First-principles data

Crystal  Symmetry  System  Method  Remark  Result
In₄Si  P1̄, No. 2  -  hybrid DFT (HSE06)  -  calculated energy gap 0.00 eV
Heusler TiCo₂Al(1 1 0) surface  -  4.1 Å thick film  DFT (r2SCAN)  doubtful  average nearest-neighbor distance 2.364 angstrom; z_max − z_min of the slab's atomic positions 2.122 angstrom; min. internuclear distance 2.334 angstrom
Ir4PtAl5  P4/mmm  -  PET-OMAD-S (machine-learned potential)  doubtful: it relaxed to a cell whose proportions differ from the given one's by over 8%; without LO-TO splitting  highest Γ-point phonon frequency 411 cm⁻¹
FeAl (iron monoaluminide)  Imma, No. 74  (0 1 0) face, 8.0 Å thick film  DFT (r2SCAN)  -  mean density of states in a window of roughly ±0.2 eV centred on E_F 0.542 states/eV per atom; spin polarization near the Fermi level -38.73 %; largest atomic spin magnetic moment 2.794 μB
KTlCl₂(112̄0) surface  R3m, No. 160  6.5 Å thick film  r2SCAN+SOC  -  ionization potential 5.93 eV
Ba₃SiO₅ (tribarium silicate)  P4̄3m, No. 215  -  DD-r2SCANH  -  calculated widest gap in the density of states around E_F 5.741 eV; calculated energy gap between occupied and unoccupied states 5.741 eV
ordered In₀.₅Ga₀.₅Se  Pmn2₁, No. 31  -  HSE03  -  calculated energy gap 1.14 eV
La₈Rh₅Ag  I4̄, No. 82  Ir-on-Rh substitution (IrRh) (site 2 of 2), 1 out of 10  DFT (r2SCAN)  -  length of lattice vector a 9.169 angstrom; cell parameter along the c axis 8.898 angstrom; mean distance between the dopant and its 4 nearest neighbours 2.847 angstrom; per-atom volume change ΔV/V_0 0.018 %
CoNiIn₆  Pmn2₁, No. 31  -  DFT (PBEsol)  -  heat of formation -0.08 eV atom⁻¹
ordered Ba₀.₅Sr₀.₅TlI₃  R3, No. 146  -  DFT (PBEsol)  -  C44 4.06 GPa; Poisson's ratio ν_H in the Hill approximation 0.411; polycrystalline longitudinal sound velocity 1.965 km s⁻¹; isotropic aggregate V_S 0.765 km s⁻¹; θ_D from the mean sound velocity 71.26 K
LaPtPdIn  P6̄m2, No. 187  Au-on-Pt substitution (AuPt), 1 out of 8  DFT (r2SCAN)  -  substitution energy E_sub 0.53 eV
K₂LiInAs₂(0 1 0) surface  Cmce, No. 64  7.8 Å thick film  DFT (r2SCAN)  -  ionization potential 1.99 eV
ordered Cs₀.₂Rb₀.₈Br(1 1 0) surface  I4/mmm, No. 139  6.9 Å thick film  mBEEF  -  electron affinity 1.26 eV
GeSi₃C₃Sn  P1, No. 1  neutral missing Si atom (VSi) (site 6 of 6), supercell of 32 atoms  r2SCAN+SOC  -  mean density of states in a window of roughly ±0.4 eV centred on E_F 0.174 states/eV per atom
B2 PdCu  -  -  hybrid DFT (HSE06)  -  mean density of states in a window of roughly ±0.4 eV centred on E_F 0.374 states/eV per atom
LaIr4B4  P42/n  neutral Ir vacancy, 36-atom cell  r2SCAN+SOC  -  mean density of states in a window of roughly ±0.4 eV centred on E_F 0.324 states/eV per atom
MgSc3In2  P-3m1  (10-10) surface, 4.3 Å film  HISS  -  electron work function 3.71 eV
SrPtAl₆  P4/mmm, No. 123  -  r2SCAN+SOC  doubtful  mean density of states in a window of roughly ±0.4 eV centred on E_F 0.260 states/eV per atom
SrMg₆Al₂  P4/mmm, No. 123  -  MS-B86bl  -  mean density of states in a window of roughly ±0.4 eV centred on E_F 0.436 states/eV per atom
Y₂Zn₆Ge₃(101̄0) surface  P6̄2m, No. 189  6.5 Å thick film  vdW-DF-cx  doubtful: it includes the strain energy of another functional's geometry  surface formation energy 1.36 J/m2
Ru₂IrCo₂  R3m, No. 160  -  DFT (PBEsol)  -  length of lattice vector a 2.621 angstrom; cell parameter along the c axis 31.32 angstrom
ordered GaTe₀.₁₂₅Se₀.₃₇₅S₀.₅  Cm, No. 8  -  vdW-DF-C09  doubtful: it includes the strain energy of another functional's geometry  heat of formation -0.62 eV atom⁻¹
VPd  -  (001) film, about 12 Å thick, with Ni for the outermost Pd  DFT (LDA)  -  electron work function 5.16 eV
ordered YTa₀.₅Nb₀.₅Si  P4̄m2, No. 115  neutral interstitial Nb (Nbᵢ), relative to the pure elements, supercell of 24 atoms  SevenNet-l3i5 (machine-learned potential)  -  formation energy 3.55 eV